DFT results

Formula, Space group, Method, Bulk elastic modulus [GPa]
MgBeSi₂As₄, "I4̄, No. 82", DFT-PBEsol, 71
CdIn₄As₄Se, "R3m, No. 160", DFT-PBEsol, 55
YAgAl, "P6̄2m, No. 189", SevenNet-0 (machine-learned potential), 72
SnZnSe₂, "R3m, No. 160", vdW-DF2, 20
RbSc₂Br₇, "Cmmm, No. 65", PET-MAD-S 1.6 (machine-learned potential), 32
YPtAs, "P6₃mc, No. 186", MACE-MPA-0 (machine-learned potential), 113
Rb4HClBr2, P2/m, MACE-MPA-0 (machine-learned potential), 15
BaPbBO₃Br, "P3, No. 143", DFT-PBEsol, 25